When an O atom (bonded to 2 Si at 1.64 to 1.67 Å with an angle of 141°; 3.4 Å from the defect's centre; 1.0 Å into the amorphous SiO2 from the Si/SiO2 interface at the channel's upper face) at a Si dangling bond (backed by three Si) (charge 0; spin moment 1 μB; 0.6 Å into the Si from the Si/SiO2 interface at the channel's upper face) in a stack of Hf0.5Zr0.5O2/SiO2 on Si(001) is calculated with PBEsol ΔSCF on HSE06 geometries (remark: atoms' shifts narrowly missed their lab check; one small model of the interface; the mean of any spin-split line), the core-level O 1s binding-energy shift (relative to the same atom without the defect) is -0.07 eV.
We ran HSE06 ΔSCF on r²SCAN geometries on a Ga atom (neighbours O at 1.82, 1.84 and 1.88 Å; H at 1.56 Å; nearest metal Ga at 2.98 Å; 1.56 Å from the defect) at an O vacancy holding one H (charge -1; as H on metal; the missing O was bonded to 2 In and 1 Ga; nearest metals Ga at 1.9 Å, In at 2.3 Å, In at 2.5 Å, In at 3.6 Å and Ga at 3.7 Å) in amorphous indium-gallium oxide (1:1 In:Ga) (remark: not checked against measurements; a learned potential made the glass; it may ionize in a larger cell; metals trap two of the electrons, and in HSE06 such forms are almost never as stable as charge +1; without the cell's charged background, about 0.2 eV higher per unit of positive charge) and found that its core-level Ga 2p binding-energy shift (relative to its element's mean in the defect-free film) is -0.22 eV.
When the decomposition of adsorbed CH$_{3}$CHCHC to adsorbed CH$_{2}$CHCHC and adsorbed H on silicon-terminated HfSi(210) (indexed with b < c < a) is calculated with rev-vdW-DF2 (remark: not checked against measurements), the reaction energy (each species adsorbed separately) is 0.27 eV.
When gaseous Ni(SiClF2)(tmeda)Cl (tmeda: tetramethylethylenediamine) is calculated with ωB97X-D3(BJ), the dipole moment is 11.33 D.
When an O atom (bonded to 3 Ga; 3.24 Å from the defect) at an O vacancy holding one H (charge +1; as H on metal; the missing O was bonded to 3 Ga; nearest metals Ga at 1.6 Å, Ga at 2.8 Å, Ga at 3.0 Å, Ga at 3.1 Å and Ga at 3.3 Å) in amorphous Ga2O3 is calculated with HSE06 on r²SCAN geometries (remark: such values missed their lab check; a learned potential made the glass), the quadrupole coupling C_Q of ¹⁷O is 7.19 MHz.
When an Ir adatom on Fe(100) is calculated with RPBE (remark: the same calculation in r2SCAN+rVV10 missed its lab check on barriers), the barrier for exchange with a surface atom is 0.980 eV.
We ran r²SCAN+rVV10 on a Pd-for-In substitution (Pd$_{\mathrm{In}}$) in cubic ordered In$_{0.75}$Al$_{0.25}$As (#215) (chemically ordered alloy) (remark: this charge state isn't settled) and found that its distance from the Pd atom to its nearest neighbour, As (charge +1) is 2.44 Å, its displacement of the Pd atom from the lattice site (charge +1) is 0.08 Å, its distance from the Pd atom to its nearest neighbour, As (charge -1) is 2.46 Å and its displacement of the Pd atom from the lattice site (charge -1) is 0.01 Å.
When an O atom (bonded to 1 In and 2 Ga; 2.76 Å from the defect) at interstitial H (charge -1; as H on metal; nearest metals Ga at 1.7 Å, In at 1.9 Å, Ga at 3.0 Å, Ga at 3.3 Å and In at 3.3 Å) in amorphous indium-gallium oxide (1:2 In:Ga) is calculated with r²SCAN (remark: such values missed their lab check; a learned potential made the glass; usually not the lowest form at this charge), the quadrupole coupling C_Q of ¹⁷O is 4.95 MHz and the field-gradient asymmetry η is 0.72.
We ran r²SCAN+rVV10 on the reaction O-H* + Zr(NMe2)4 → O-Zr(NMe2)3* + HNMe2 (first ligand exchange) on hydroxylated wurtzite ZnO(10-10), with 3.0 terminal OH, 3.0 bridging OH and 3.0 H2O per nm² (1.34 nm² cell) and found that its zero-point correction to the reaction energy (from the separated reactants to the separated products) is 0.01 eV.
We ran HSE on Tc on Si's site in β-Si3N4 (P63/m) (net spin 0 μB at charge -1 and 1 μB at charge -2) (remark: the carrier changes its orbital on the way; from an extrapolated curve; such barriers missed their lab check, and real ones can be far lower) and found that its classical capture barrier from the configuration-coordinate curves (electron capture at charge -1) is 0.02 eV.
When Au on Ta's site in TiTaN2 (I41/amd) (an ordered alloy) is calculated with optB86b-vdW on r²SCAN geometries (remark: not checked against measurements), the solution energy (against bulk Au and bulk Ta) is 5.99 eV.
We ran r²SCAN on an O atom (bonded to 1 Ga and 3 Zn; 3.77 Å from the defect) at interstitial H (charge -1; as H on metal; nearest metals Zn at 1.5 Å, Zn at 2.0 Å, Zn at 2.7 Å, Zn at 2.8 Å and Zn at 3.0 Å) in amorphous gallium-zinc oxide (1:5 Ga:Zn) (remark: not checked against measurements; a learned potential made the glass; usually not the lowest form at this charge; without the cell's charged background, about 0.2 eV higher per unit of positive charge; with the core hole its sign may differ) and found that its initial-state O 1s binding-energy shift (relative to its element's mean in the defect-free film) is 0.33 eV and its initial-state O 1s binding-energy shift (relative to the same atom without the defect) is 0.09 eV.
When an O atom (bonded to 1 In and 3 Ga; 3.70 Å from the defect) at interstitial H (charge -1; as H on metal; nearest metals Ga at 1.5 Å, Ga at 2.6 Å, Ga at 2.6 Å, In at 2.9 Å and Zn at 3.2 Å) in amorphous indium gallium zinc oxide with an atomic ratio of In:Ga:Zn = 1:4:1 is calculated with r²SCAN (remark: such values missed their lab check; a learned potential made the glass; usually not the lowest form at this charge; includes a lasting rearrangement of the glass), the quadrupole coupling C_Q of ¹⁷O is -2.52 MHz and the field-gradient asymmetry η is 0.53.
When Cu on Ga's site in zinc-blende GaP (F-43m) (charge 0, spin 1, about C3v symmetry, nucleus: Ga with 4 P at 2.34 to 2.37 Å, 3.9 Å from the atom with the most spin, mean of 3 alike) is calculated with DD-PBE0 on HSE06 geometries (remark: sensitive to the k-mesh), the net spin on the atom (in its Voronoi cell) is 0.001 electrons.
When the reaction Ti(N(CH3)2)3(NH2)(Cp)* → Ti(N(CH3)2)3(Cp)* + NH2* on N/Ti-terminated TiN(100) is calculated with harmonic transition-state theory on optB88-vdW//rev-vdW-DF2 (remark: the same calculation in rev-vdW-DF2 missed its lab check on barriers), the log10 of the backward rate constant in s⁻¹ (300 °C, per site at unit coverages) is 11.5.
When a Ga atom (bonded to 4 O; to 5 O without the defect; 2.65 Å from the defect) at interstitial H (charge -1; as H on metal; nearest metals In at 1.8 Å, In at 2.0 Å, Ga at 2.7 Å, In at 3.5 Å and In at 3.6 Å) in amorphous In-Ga oxide (In:Ga = 2:1) is calculated with r²SCAN (remark: such values missed their lab check; a learned potential made the glass; usually not the lowest form at this charge; includes a lasting rearrangement of the glass; the sign means little, as η is near 1), the quadrupole coupling C_Q of ⁷¹Ga is -13.1 MHz and the field-gradient asymmetry η is 0.95.